[r²SCAN] CuGePS (space group R3m): S c-axis RMS displacement at 298 K = 0.082 Å, rms thermal displacement of S atoms normal to the c axis at 298 K = 0.093 Å